Computed values

MnAuNiAl (Pmmm) was studied in HISS (remark: not the ground state; doubtful: it relaxed to a cell whose proportions differ from the given one's by over 8%), where its net magnetization equals 1.27 Bohr magnetons per atom. CoPt3Ni4 (Imm2) (-1% biaxial strain in the (100) plane) was studied in r2SCAN, where its net magnetization equals 0.82 Bohr magnetons per atom. MnPtPd2 (P4/mmm) was studied in PBEsol+SOC, where its net magnetization equals 1.02 Bohr magnetons per atom. Co2Ni3 (I4/mmm) was studied in r2SCAN+SOC, where its net magnetization equals 1.14 Bohr magnetons per atom. Within SOGGA, LaScPtFeZn4 (Amm2) is found to have a net magnetization of 0.23 Bohr magnetons per atom. Within r2SCAN, SrEu2Al6Ge6 (P-31m) is found to have a net magnetization of 0.92 Bohr magnetons per atom. Within r2SCAN+rVV10, Hf2TaVS8 (P3m1) is found to have a net magnetization of 0.09 Bohr magnetons per atom. Zr2CrMnCo2 (Cmcm) (+3% biaxial strain in the (100) plane) was studied in LDA, where its net magnetization equals 0.22 Bohr magnetons per atom. Within MGGAC, MnAu6Ag2 (C2/m) (+2.4% biaxial strain in (100), no Poisson relaxation) is found to have a net magnetization of 0.50 Bohr magnetons per atom. Mn3Fe3PdNi (Cmcm) (at 4.5 GPa) was studied in r2SCAN, where its net magnetization equals 2.55 Bohr magnetons per atom. Within r2SCAN, Co2Ag (I4/mmm) (remark: doubtful: it relaxed to a cell whose proportions differ from the given one's by over 8%) is found to have a net magnetization of 1.25 Bohr magnetons per atom. Pt5Ni2 (I4/mmm) was studied in HSE06 (remark: doubtful: the run may have ended in a false, metastable or unconverged electronic or spin state), where its net magnetization equals 0.57 Bohr magnetons per atom. Ti4WMn5 (P4/mmm) was studied in rev-vdW-DF2+SOC, where its net magnetization equals 0.10 Bohr magnetons per atom. CsRb2CoO4 (I-4m2) was studied in PBEsol, where its net magnetization equals 0.50 Bohr magnetons per atom. Within PBEsol, WCo4 (I4/m) is found to have a net magnetization of 0.69 Bohr magnetons per atom. Within HSE06, VO2 (C2/m) (lattice fixed to that of MnO2) is found to have a net magnetization of 0.33 Bohr magnetons per atom. Within LDA, MnPd6Au2 (C2/m) is found to have a net magnetization of 0.53 Bohr magnetons per atom. Within PBEsol, Ta2IrCo3Ni2 (Cmmm) is found to have a net magnetization of 0.18 Bohr magnetons per atom. MgFeCl6 (R-3) was studied in r2SCAN, where its net magnetization equals 0.50 Bohr magnetons per atom. Within PBEsol+U, anti-ThCr2Si2-type Gd2BiO2 is found to have a net magnetization of 2.80 Bohr magnetons per atom. Within SOGGA11, MnNi5Cu6 (Immm) (at p = 9 GPa) is found to have a net magnetization of 0.38 Bohr magnetons per atom. Within PBEsol, Sc2CrAuC (Cmmm) (magnetic configuration: parallel) is found to have a net magnetization of 0.34 Bohr magnetons per atom. Within HSE06, Mg4CoSTe4 (I-4) is found to have a net magnetization of 0.30 Bohr magnetons per atom. Within r2SCAN+rVV10, C12H14MnN4O14 (P-1) (at p = 0.5 GPa) is found to have a net magnetization of 0.11 Bohr magnetons per atom. Within OFR2, TiW3C2N2 (P3m1) (on the lattice of CrW3C2N2) is found to have a net magnetization of 0.09 Bohr magnetons per atom. CoNi3Cu2 (P3m1) was studied in PBEsol, where its net magnetization equals 0.53 Bohr magnetons per atom. ZrV3S5Te3 (P3m1) (lattice fixed to that of ZrMo3S5Te3) was studied in SCAN+rVV10, where its net magnetization equals 0.31 Bohr magnetons per atom. Mn3Pt (Pm-3n) was studied in LDA, where its net magnetization equals 2.10 Bohr magnetons per atom. Within HSE06, Ca2VO3 (Immm) is found to have a net magnetization of 0.00 Bohr magnetons per atom. Ti2Pd4Ni2B (I4/mmm) was studied in PBEsol, where its net magnetization equals 0.27 Bohr magnetons per atom. U2Ni2In (P4/mbm) (+0.8% isotropic strain within the (001) plane) was studied in LDA, where its net magnetization equals 0.40 Bohr magnetons per atom. Within TM, VAgCd2 (P4/mmm) is found to have a net magnetization of 0.00 Bohr magnetons per atom.